Calculated properties

Si(100)-(2×1):Br with one Br on each dimer atom, etch step (*Si)2(*SiBr)SiBr + HBr(g) → (*Si)(*SiBr)SiBr2 + *SiH (HBr breaking the Si-Si back bond), 1.18 nm² cell | r²SCAN+rVV10 | ΔZPE_ads (before reaction): 0.02 eV
clean m-HfO₂(1̄11), etch step Cl2(g) → Cl (on 1 Hf and 1 O) + Cl (on 1 Hf) (Cl2 breaking its Cl-Cl bond), 1.31 nm² cell | r²SCAN+rVV10 | ΔZPE_ads (before reaction): 0.03 eV | zero-point correction to ΔE_r, infinitely separated reactants to product: 0.04 eV
bare Ru(0001), etch step O2(g) → 2 O (each on 3 Ru) (O2 breaking its O-O bond), 1.01 nm² cell | r²SCAN+rVV10 | ΔZPE_ads (before reaction): 0.03 eV | zero-point correction to ΔE_r, infinitely separated reactants to product: 0.05 eV
single-silanol-terminated (101) surface of α-cristobalite SiO₂ with a hydroxyl density of 4.9 nm⁻², etch step (*O)SnF3 + HCl(g) → *OH + SnClF3(g) (HCl breaking the last Sn-O back bond; once the site has reacted with 2 HF; Sn in place of the reacting Si atom; the site also has a dative bond to *OH), 1.63 nm² cell | r²SCAN+rVV10 | zero-point vibrational energy (ZPVE) correction to the pre-reaction adsorption energy: 0.05 eV | vibrational zero-point energy of the separated products relative to that of the separated reactants: 0.08 eV
α-phase Al₂O₃(0001) surface after hydroxylation, with an areal density of bridging OH of 15.3 nm⁻², reaction O-AlMe2* + O → O-AlMe(CH2)* + OH (hydrogen abstraction by a radical; following O-H* + AlMe3 → O-AlMe2* + CH4; the grafted Al is bonded to one O and one OH of the surface), 1.37 nm² cell | r²SCAN+rVV10 | zero-point vibrational energy (ZPVE) correction to the adsorption energy of the reactant before it reacts: -0.02 eV | zero-point vibrational contribution to the energy of reaction, from isolated reactants to isolated products: -0.13 eV
(101̄0) face of beta-Si₃N₄ carrying 4.5 NH₂ and 4.5 NH groups per square nanometer, etch step (*N)3Si(NH2) + HF(g) → (*N)3SiF + NH3(g) (HF replacing NH2, with a neighbouring group of the surface as the proton's relay), 1.32 nm² cell | r²SCAN+rVV10 | zero-point vibrational energy (ZPVE) correction to the pre-reaction adsorption energy: 0.07 eV | vibrational zero-point energy of the separated products relative to that of the separated reactants: 0.02 eV
Cl-covered Si(001)-2×1, reaction SiH4(g) + Cl* → SiH3* + HCl(g) (exchange with a surface group; the two bonds swap partners) at a surface Ge atom next to Si, 2.36 nm² cell | r²SCAN+rVV10 | zero-point vibrational energy (ZPVE) correction to the adsorption energy of the reactant before it reacts: 0.03 eV
bare β-Ga2O3(010), ligand transfer O* + Hacac → O-H* + acac*, which hands acac to a top Ga atom (originally bonded to 3 O), 1.37 nm² cell | r²SCAN+rVV10 (remark: the surface is metastable, as it has a lower form) | ΔZPE_ads (before reaction): 0.07 eV | zero-point correction to ΔE_r, infinitely separated reactants to product: 0.08 eV
AlN(0001) surface with hydrogen adatoms, reaction GaCH3(g) + H* → GaH(CH3)* (insertion in a surface bond) at a surface Al atom, H on three top atoms in four, 1.00 nm² cell | r²SCAN+rVV10 | zero-point vibrational energy (ZPVE) correction to the adsorption energy of the reactant before it reacts: 0.11 eV
hydroxylated rutile SnO₂(110) with 4.7 terminal OH and 4.7 μ-OH per nm², reaction O-H* + SiMe3(NMe2) → O-SiMe3* + HNMe2 (first ligand exchange), 1.29 nm² cell | r²SCAN+rVV10 (remark: sensitive to the slab's thickness) | zero-point vibrational energy (ZPVE) correction to the adsorption energy of the reactant before it reacts: 0.00 eV | zero-point vibrational contribution to the energy of reaction, from isolated reactants to isolated products: 0.04 eV